ferroelectric orthorhombic HfO₂, Y incorporated on the Hf sublattice complexed with interstitial H (Y_Hf–Hᵢ), charge -1, spin 1/2, about C1 symmetry, nucleus: O with 1 H at 1.53 Å, 2 Hf at 2.07 to 2.14 Å and 1 Y at 2.19 Å, 1.53 Å from the atom with the most spin
functional: DFT-HSE06
remark: this charge is never the stable one; the electron may be partly the host's own
¹⁷O HFC principal value Aii (lowest in magnitude): -83.5 MHz
¹⁷O principal hyperfine coupling constant (middle by magnitude): -83.9 MHz
largest-magnitude principal value of the ¹⁷O hyperfine tensor: -216 MHz
core spin-polarisation contribution to A_iso(¹⁷O): 36.6 MHz

SiO₂, O PKA, α-quartz structure, PKA coordinated by 2 Si, 180-atom supercell, T = 0 K, recoil directed toward a bonded neighbor ~3° off that bond axis, 3° from the direction to a bonded atom and 71° from the c axis, impact parameter 0.1 Å to the Si atom 1.6 Å ahead, single trajectory at a PKA energy of 51.4 eV
functional: r2SCAN molecular dynamics
remark: the pseudopotentials are a few % off in the closest collision
PKA displacement magnitude Δr(t = 27.94 fs): 1.21 angstrom
PKA displacement magnitude Δr(t = 41.18 fs): 1.83 angstrom
PKA displacement magnitude Δr(t = 63.21 fs): 2.55 angstrom
PKA displacement magnitude Δr(t = 93.91 fs): 3.35 angstrom
PKA displacement magnitude Δr(t = 141.69 fs): 3.58 angstrom
PKA displacement magnitude Δr(t = 209.75 fs): 3.96 angstrom